Crystal	Symmetry	Method	K0 [GPa]
Al1 As5 In4	I-4m2, No. 119	DFT-PBEsol	58